First-principles data

formula; space group; case; functional; remark; result
NiRuScGe2; I-4m2; -; DFT-PBEsol; -; mean density of states in a window of roughly ±0.2 eV centred on E_F 0.517 states/eV per atom
In2NiYb; Cmcm; -3% strain along [010], no Poisson relaxation; DFT-PBEsol; -; "mean density of states in a window of roughly ±0.2 eV centred on E_F 1.979 states/eV per atom; energy relative to the unstrained structure 6.197 meV atom⁻¹; applied uniaxial stress (σ > 0 for tension) -3.609 GPa"
ZnSnSSe; P63mc; lattice fixed to that of HgZnSSe; DFT-PBEsol; -; mean density of states in a window of roughly ±0.2 eV centred on E_F 0.080 states/eV per atom
NiHf3; Cmcm; -; DFT-HSE06; -; mean density of states in a window of roughly ±0.2 eV centred on E_F 0.749 states/eV per atom
YSc2ZnN; P4/mmm; -; PBEsol+U+D3(BJ); -; "mean density of states in a window of roughly ±0.2 eV centred on E_F 0.823 states/eV per atom; arithmetic mean of the Voigt and Reuss shear moduli 75.86 GPa; Young's modulus E in the Hill approximation 185.1 GPa; C11 212.9 GPa; C12 81.88 GPa; C13 39.38 GPa"
Ga3In2N3Sb2; R3m; -; DFT-r2SCAN; -; mean density of states in a window of roughly ±0.2 eV centred on E_F 0.157 states/eV per atom
NiSc2Li; P4/mmm; -; BEEF-vdW; -; "mean density of states in a window of roughly ±0.2 eV centred on E_F 0.852 states/eV per atom; average band velocity magnitude at E_F 3.136 10⁵ m/s"
AlTi2C MAX phase; P63/mmc; ε_biax = +1.5% in the (10-10) plane; vdW-DF-C09; -; mean density of states in a window of roughly ±0.2 eV centred on E_F 0.349 states/eV per atom
SnIn2Ag5; I4/mmm; -; DFT-r2SCAN; -; mean density of states in a window of roughly ±0.2 eV centred on E_F 0.312 states/eV per atom
rock salt NbC; Fm-3m; ε_biax = +1.6% in the (110) plane; DFT (LDA); -; "mean density of states in a window of roughly ±0.2 eV centred on E_F 0.380 states/eV per atom; average band velocity magnitude at E_F 7.761 10⁵ m/s"
cubic Laves phase Al2U; -; -; PBEsol+SOC; -; "mean density of states in a window of roughly ±0.2 eV centred on E_F 1.829 states/eV per atom; maximum spin magnetic moment on a single atom 1.697 μB; maximum absolute site-resolved orbital moment m_orb 1.549 μB"
GaAu4Mg3; P4/mmm; -; DFT (LDA); -; mean density of states in a window of roughly ±0.2 eV centred on E_F 0.282 states/eV per atom
AlGaAu2Sr; I-4m2; lattice fixed to that of SrPt2GaAl; DFT-r2SCAN; -; mean density of states in a window of roughly ±0.2 eV centred on E_F 0.452 states/eV per atom
Ga3PdCa3Ge2; P-62m; ε_biax = +2% in the (0001) plane; vdW-DF-cx; -; mean density of states in a window of roughly ±0.2 eV centred on E_F 0.313 states/eV per atom
CrTa2Se4; C2/m; -; DFT-r2SCAN; -; "mean density of states in a window of roughly ±0.2 eV centred on E_F 0.417 states/eV per atom; spin polarisation near the Fermi level 39.84 %; maximum spin magnetic moment on a single atom 3.455 μB"
Mg4GaIn5; P4/mmm; -; mBEEF; -; mean density of states in a window of roughly ±0.2 eV centred on E_F 0.369 states/eV per atom
AgIr2LiO6; R3; +2% strain along [11-20], no Poisson relaxation; BEEF-vdW; -; mean density of states in a window of roughly ±0.2 eV centred on E_F 0.681 states/eV per atom
IrPu2; P-62m; -; rVV10; -; "mean density of states in a window of roughly ±0.2 eV centred on E_F 3.448 states/eV per atom; spin polarisation near the Fermi level 84.54 %; maximum spin magnetic moment on a single atom 5.092 μB"
AgCu4CoSn2; Pmm2; +1% biaxial strain in the (010) plane; DFT-PBEsol; doubtful; "mean density of states in a window of roughly ±0.2 eV centred on E_F 0.550 states/eV per atom; spin polarisation near the Fermi level -23.57 %; maximum spin magnetic moment on a single atom 0.552 μB; energy relative to the unstrained structure 1.699 meV atom⁻¹"
MnCrV4; P4/mmm; +2.4% equibiaxial strain in (100), other strain components zero; DFT-r2SCAN; -; "mean density of states in a window of roughly ±0.2 eV centred on E_F 0.855 states/eV per atom; half-trace of the in-plane stress tensor (compression negative) 11.55 GPa"
V3B4; Immm; -; DFT (LDA); -; mean density of states in a window of roughly ±0.2 eV centred on E_F 0.419 states/eV per atom
Sn2TiY3N2; P3m1; -; r2SCAN+SOC; -; mean density of states in a window of roughly ±0.2 eV centred on E_F 0.437 states/eV per atom
ZrU2; P6/mmm; -; vdW-DF-cx; -; "mean density of states in a window of roughly ±0.2 eV centred on E_F 1.973 states/eV per atom; average band velocity magnitude at E_F 2.010 10⁵ m/s"
RhCo2Fe; I-4m2; -; DFT-PBEsol; -; "mean density of states in a window of roughly ±0.2 eV centred on E_F 1.575 states/eV per atom; average band velocity magnitude at E_F 2.276 10⁵ m/s; spin polarisation near the Fermi level -1.09 %; maximum spin magnetic moment on a single atom 2.470 μB; magnetocrystalline anisotropy energy (positive for an easy axis) -0.054 meV atom⁻¹; MAE per unit volume (positive for easy-axis anisotropy) -0.751 MJ/m³"